Simulation summary

clean β-Ga₂O₃(010) slab, Ga atom (in C4H10Ga; bonded to 2 C, and to 2 O of the surface) of reacted GaEt3 (split into C4H10Ga (on O) and C2H5 (on Ga)), adsorbed at a surface density of 0.73 × 10¹⁴ per cm² | PBEsol ΔSCF on r²SCAN+rVV10 geometries (remark: its lab check passed, but had no case like this; the surface is metastable, as it has a lower form; other products may be lower) | core-level Ga 2p3/2 binding-energy shift (relative to the substrate's own line): -0.16 eV